## Pt2Rh5 (space group I4/mmm), (1 0 0) surface plane, slab thickness = 5.4 Å
HSE06 results
computed band gap: 0.00 eV

## Au3Ba4 (space group R-3m), (10-11) surface plane, slab thickness = 9.4 Å
r2SCAN+rVV10 results
computed band gap: 0.00 eV

## SnZnNb4C2 (space group P-6m2), (11-20) surface plane, slab thickness = 6.3 Å
HSE06 results
computed band gap: 0.00 eV

## AlP3, film, in (10-11) orientation,, thickness ≈ 10 Å
GGA-PBEsol results
computed band gap: 0.57 eV

## TiRh2Si (space group I4/mmm), (100) surface, 7.8 Å film
HSE06 results
computed band gap: 0.00 eV

## Zn4BeS5 (space group R3m), (11-20) surface plane, slab thickness = 7.4 Å
HSE06 results
computed band gap: 3.86 eV

## Zn3Hg2Te5 (space group R3m), (11-20) surface plane, slab thickness = 4.4 Å
HSE06 results
computed band gap: 2.57 eV

## Ge2PtS2Te2 (space group C2/m), sheet, 1 layer
BEEF-vdW results
computed band gap: 0.94 eV

## HgIn4P4S (space group R3m), (11-20) surface, 6.2 Å film
HSE06 results
computed band gap: 1.47 eV

## Ir5Fe (space group Cm), (0 1 0) surface plane, slab thickness = 8.1 Å
r²SCAN results
computed band gap: 0.00 eV

## Pt2Te (space group P63/mmc), (0001) surface, 8.7 Å film
HSE06 results
computed band gap: 0.00 eV

## Ni2PtF8, (001) film, about 8 Å thick (on the ordered crystal's own axes), with Br for the outermost F
HISS results
computed band gap: 3.22 eV